We ran r2SCAN on Bi2 S2 Se1 (space group R-3m) (temperature: 900, carriers: holes, doping: 19) and found that its ratio of the maximum p-type power factor along the best axis to the worst-axis power factor at the same carrier concentration (AMSET, 900 K) is 1.1, its p-type zT_max at 900 K for an assumed κ_lat is 0.92, its hole deformation potential is 3.6 eV and its electronic dielectric constant supplied to AMSET is 12.9.